DFT (PBEsol) predicts that a neutral nitrogen monovacancy (site 1 of 2) in β-trisilicon tetranitride in P6$_{3}$/m (28-atom cell) has a net spin moment of the cell of 0.999 μB and a largest spin moment on one atom of 0.101 μB.